Simulation summary

reaction AlH2(EtCp)* → AlH2* + (EtCp)* on Al/Ir-terminated IrAl(110)
functional: harmonic transition-state theory on RPBE//rev-vdW-DF2
remark: a bond is so stretched that an adsorbate may be little more than its pieces; the path may rise further; only an estimate, as no saddle converged
log10 of the reverse reaction rate per site in s⁻¹ at unit coverages and 300 °C: 7.6

CuAu-ordered Ga0.5Al0.5As, W_{Ga} center, an ordered alloy
functional: hybrid DFT (HSE06)
remark: a charge may not be stable
lowest stable charge state: -1 e